DFT results

Task: estimate the PBEsol result for Al3B3N5Sb [No. 8].
Answer: average distance from the Sb site to its 3 nearest neighbors 2.410 angstrom

Task: estimate the PBEsol result for LiAlSbNbO6 [No. 6].
Answer: average distance from the Sb site to its 3 nearest neighbors 2.221 angstrom

Task: estimate the r2SCAN result for SiGe2Sb4 [No. 11].
Answer: average distance from the Sb site to its 3 nearest neighbors 2.706 angstrom

Q: What does rev-vdW-DF2 give for SbBN2 [No. 12]?
A: The average distance from the Sb site to its 3 nearest neighbors is 2.074 angstrom.